First-principles data

r2SCAN on HSE06 geometries run on monoclinic HfO2 (P21/c), tin–oxygen defect pair (Sn_Hf–O_i), charge +1, spin 1/2, about C1 symmetry, nucleus: O with 1 O at 1.37 Å, 2 Hf at 2.16 to 2.26 Å and 1 Sn at 2.40 Å, 1.37 Å from the atom with the most spin (remark: in a test radical the isotropic part was over 25% off the all-electron value) finished: a_iso(¹⁷O) = -24.1 MHz, uniaxial hyperfine constant b of the oxygen-17 nucleus (A∥ = a + 2b) = -29.8 MHz